Simulation summary

compound  space group  method  net magnetic moment μ [μB/atom]
Li4Ca3AlPN6  No. 10  DFT (r2SCAN)  0.00
Be2SeS  No. 186  hybrid DFT (HSE06)  0.00
Tl2Sc3Ta8C4S14  No. 147  DFT (r2SCAN)  0.00
Ru2B3  No. 194  DFT (r2SCAN)  0.00